Simulation summary

[PBE+U] Ba2VTeO6 (R-3m): a-axis lattice constant = 5.930 Å, c lattice constant = 29.47 Å
[r2SCAN] ordered In0.75Ga0.25Te0.875S0.125 (Amm2), under 2 GPa: a-axis lattice constant = 6.824 Å, lattice constant b = 11.68 Å, c lattice constant = 11.69 Å, mass per unit volume = 6.251 g/cc, average nearest-neighbor distance = 2.813 Å, shortest In nearest-neighbour distance = 2.493 Å
[PBEsol] Ba3B2As4 (P2_12_12_1): a-axis lattice constant = 4.767 Å, lattice constant b = 13.49 Å, c lattice constant = 16.89 Å, mass per unit volume = 4.483 g/cc, average nearest-neighbor distance = 2.299 Å, shortest As nearest-neighbour distance = 1.862 Å
[PBEsol] CuIn4AuSn4 (C2): a-axis lattice constant = 6.462 Å, lattice constant b = 11.65 Å, c lattice constant = 6.276 Å, mass per unit volume = 8.394 g/cc, average nearest-neighbor distance = 2.749 Å, angle β between the conventional lattice vectors a and c = 90.24 degrees